Simulation summary

Hf impurity at the Σ9 (221)[1-10] symmetric tilt grain boundary in body-centered cubic Mo, one solute per 0.89 nm² of boundary area; r²SCAN (remark: only its sign was checked against measurements); Rice-Wang change in work of separation per solute atom, solute at its most stable site on either fracture surface (negative if embrittling): 0.47 eV; Δ(2γ_int), solute at its most stable site on either fracture surface: 0.08 J m⁻²